Simulation summary

LaBi3V4O16 (C222) was studied in DFT-r2SCAN, where its shear modulus equals 36.3 GPa, its Young's modulus equals 98.9 GPa, its Poisson ratio equals 0.36, its density equals 5.83 g/cm³, its hydrostatic bulk modulus equals 117 GPa and its universal anisotropy index equals 4.4.